Within r²SCAN+rVV10 with HSE06 band edges, Re(0001) on GaPO4(01−12) (berlinite structure) is found to have an electron barrier of 2.94 eV.
Within r²SCAN with HSE06 band edges, Ca on AlGaSb2(001) (remark: this method failed a lab check: a barrier's change between two contacts on one III–V crystal; this method failed a lab check: a barrier's change between two nitrides or other such compounds on Si or Ge) is found to have an electron barrier of 0.07 eV and a hole barrier of 0.78 eV.
Within r²SCAN+rVV10 with HSE06 band edges, Sn(100)/1L HfS2 (remark: this method failed a lab check: a barrier's change between two contacts, against spectra) is found to have an electron barrier of 0.281 eV and a hole barrier of 1.772 eV.
a NbRh contact to BP(110) was studied in r²SCAN with HSE06 band edges (remark: this method failed its lab check), where its electron barrier equals 1.36 eV and its hole barrier equals 0.59 eV.
a NbB2 contact to α-Ga2O3(0001) was studied in r²SCAN with HSE06 band edges (remark: this method failed its lab check), where its electron barrier equals 0.42 eV and its hole barrier equals 4.20 eV.
Within r²SCAN with HSE06 band edges, a FeSn contact to GaAs(110) (remark: this method failed its lab check) is found to have an electron barrier of 0.56 eV and a hole barrier of 0.67 eV.
ZrRuSi on AlGaSb2(001) was studied in r²SCAN with HSE06 band edges (remark: this method failed its lab check), where its electron barrier equals 0.66 eV and its hole barrier equals 0.19 eV.
Mo8P5 on β-Ga2O3(001) was studied in r²SCAN with HSE06 band edges (remark: this method failed its lab check), where its electron barrier equals 0.52 eV and its hole barrier equals 3.66 eV.